DFT results

## Mo2Ni (space group I4/mcm)
LDA+SOC results
density of states N(E) averaged over approximately EF ± 0.2 eV: 1.069 states/eV per atom

## MoGeO2 (space group P3m1), fixed MoSnO2 cell
DFT-LDA results
density of states N(E) averaged over approximately EF ± 0.2 eV: 0.419 states/eV per atom
mean Fermi velocity ⟨vF⟩: 4.969 10⁵ m/s

## Fe4Pt3Ni2 (space group C2/m), on the lattice of Fe4Pt3Pd2
BEEF-vdW results
density of states N(E) averaged over approximately EF ± 0.2 eV: 0.788 states/eV per atom
spin polarization P close to the Fermi level: -61.92 %
largest on-site spin moment: 2.957 Bohr magnetons

## lithium rhodate(IV) (space group Immm), fixed Li2TaO3 cell
BLYP results
density of states N(E) averaged over approximately EF ± 0.2 eV: 0.655 states/eV per atom

## Ru-Ir-Ni-Al compound RuIrNi3Al5 (space group P4mm), ε_biax = +2% in the (001) plane
rMS-RPBEl results
density of states N(E) averaged over approximately EF ± 0.2 eV: 0.343 states/eV per atom

## HfTi2Al2N5 (hafnium titanium aluminum nitride) (space group R-3m)
r²SCAN results
density of states N(E) averaged over approximately EF ± 0.2 eV: 0.251 states/eV per atom

## RuP (space group Pnma), at 12 GPa
TPSS results
density of states N(E) averaged over approximately EF ± 0.2 eV: 0.506 states/eV per atom

## V-Cr-Pt compound VCrPt6 (space group P4/mmm), ε_biax = +1.5% in the (001) plane
DFT-LDA results
density of states N(E) averaged over approximately EF ± 0.2 eV: 1.026 states/eV per atom
spin polarization P close to the Fermi level: 56.38 %
largest on-site spin moment: 2.933 Bohr magnetons